F7 K1 Mn1 Zr1 in Cmcm by PBE+U → maximum local spin moment 4.690 Bohr magnetons
Ga4PAs3 in Pm, at 1 GPa by DFT (PBEsol) → distance from arsenic to the furthest atom in its first coordination sphere 2.450 Å, volumetric strain -1.321 %
C3 Nb4 Zr2 in C2/m by r2SCAN meta-GGA → average nearest-neighbor distance at the 3-coordinate Zr site 2.303 Å
ScBN2 in Cmm2 by rev-vdW-DF2 → average DOS within approximately ±0.2 eV of the Fermi level 0.240 states/eV per atom, ⟨v$_F$⟩ 3.221 10⁵ m/s
spinel nickel germanate, biaxially strained by +0.8% in the (001) plane by DFT (PBEsol) → mass per unit volume 6.075 g/cm^3, average nearest-neighbour interatomic distance 1.867 Å, shortest Ge–X distance (X in the first shell) 1.801 Å, distance from germanium to the furthest atom in its first coordination sphere 1.801 Å, perpendicular strain ε$_⊥$ along the (001) normal -0.834 %
ordered In$_{0.5}$Ga$_{1.5}$O$_3$ in R3, biaxially strained by -1.5% in the (0001) plane by CHGNet 0.3.0 (machine-learned potential) → strain energy 5.267 meV per atom, average in-plane normal stress (+ tensile, − compressive) -5.358 GPa
TiAl2 in Cmmm, +0.75% biaxial strain in the (001) plane by DFT (PBEsol) → distance from titanium to the furthest atom in its first coordination sphere 3.014 Å, perpendicular strain ε$_⊥$ along the (001) normal -0.522 %
Ga1 O3 Sc1 in R3 by DFT (PBEsol) → mass per unit volume 4.905 g/cm^3, average nearest-neighbour interatomic distance 1.977 Å, lattice parameter along the a axis 5.239 Å, lattice parameter c 13.90 Å, average nearest-neighbor distance at the 6-coordinate Sc site 2.117 Å
B7 N8 Sb1 in P$\bar{6}$m2 by r2SCAN meta-GGA → average DOS within approximately ±0.4 eV of the Fermi level 0.109 states/eV per atom
Ba3 Nb2 O9 Sr1 in P$\bar{3}$m1 by DFT (PBEsol) → E$_f$ -3.00 eV per atom
Fe1 Mn2 Te3 in R32, biaxially strained by -2.25% in the (0001) plane by DFT (PBEsol) → total magnetic moment per atom 1.61 Bohr magnetons per atom
Hg2 S4 Se1 Zn3 in Imm2, under +3% shear between [100] and [010] by mBJ → conduction-band effective mass 0.21 m_e